DFT results

alpha-alumina; r²SCAN; cohesive energy 6.45 eV per atom; vs experiment: cohesive energy 3052 kJ/mol (α, 0 K, from formation enthalpies)